TaNbRu5Co (P4/mmm), neutral V_Ru (next to 4 Nb and 8 Ru), 32-atom supercell, referenced to the pure elements / MACE-MPA-0 (machine-learned potential) / defect formation energy 2.36 eV
Ca2Pt4Al3Si (P-4m2), neutral V_Ca, 30-atom supercell, referenced to the pure elements / PET-MAD-S 1.6 (machine-learned potential) / defect formation energy 3.40 eV
MgPt2 (I41/amd), neutral Pt vacancy (next to 6 Mg and 6 Pt), 24-atom cell, Mg-rich / HSE06 (remark: doubtful: it includes the strain energy of another functional's geometry) / defect formation energy 1.12 eV
GeSi4C5 (C2), neutral C-on-Si antisite (3-fold site), 40-atom cell, from the pure elements / PBEsol (remark: doubtful: the cell isn't fully relaxed) / defect formation energy 2.48 eV
HfWC (P31m), neutral W_i, 27-atom supercell, referenced to the pure elements / MACE-MPA-0 (machine-learned potential) / defect formation energy 5.54 eV
ordered Mg0.2Zn0.8Se0.8Te0.2 (Cm), neutral V_Se (site 4 of 4), 30-atom supercell, referenced to the pure elements / r2SCAN / defect formation energy 3.99 eV
Rb2OsF6 (Fm-3m), neutral F_i, 36-atom supercell, referenced to the pure elements / r2SCAN (remark: doubtful: the cells may differ in a second way, such as a distortion that only some of them made, so their differences needn't come from the stated change) / defect formation energy -2.49 eV
Ga3AlSb4 (Amm2), neutral Sb vacancy (next to 2 Al and 2 Ga), 32-atom cell, from the pure elements / MACE-MPA-0+D3(BJ) (machine-learned potential) (remark: doubtful) / defect formation energy 2.53 eV
SrO4Cl2, neutral V_O in a sheet, 28-atom supercell, referenced to the pure elements / r2SCAN / defect formation energy 0.30 eV
CdSn2I6 (C2/m), neutral V_I (next to 2 Cd and 1 Sn), 27-atom supercell, referenced to the pure elements / LDA (remark: doubtful: it includes the strain energy of another functional's geometry) / defect formation energy 2.98 eV
HfPd14Ag (P4/mmm), neutral V_Pd (site 2 of 5), 32-atom supercell, referenced to the pure elements / PBEsol / defect formation energy 1.25 eV
MgCd5Se2Te4 (P3m1), neutral V_Se (site 2 of 2), 36-atom supercell, referenced to the pure elements / r2SCAN+D3(BJ)-ATM / defect formation energy 3.18 eV
Na2AgPbCl6 (R3), neutral Ag_Na (site 2 of 2), 30-atom supercell, referenced to the pure elements / PBEsol / defect formation energy 2.89 eV
Ru2CoAl3 (P4/nmm), neutral Al_Ru (site 2 of 2), 24-atom supercell, referenced to the pure elements / GAM (remark: doubtful: it includes the strain energy of another functional's geometry) / defect formation energy 0.41 eV
ordered W0.25Mo0.75S0.5Te1.5 (Pmm2), neutral S_Te (site 1 of 3), 24-atom supercell, referenced to the pure elements / HSE06 (remark: doubtful: it includes the strain energy of another functional's geometry) / defect formation energy -0.88 eV
MgZrGa2 (P4/mmm), neutral Zr_Mg, 32-atom supercell, referenced to the pure elements / HSE06 (remark: doubtful: it includes the strain energy of another functional's geometry) / defect formation energy 0.25 eV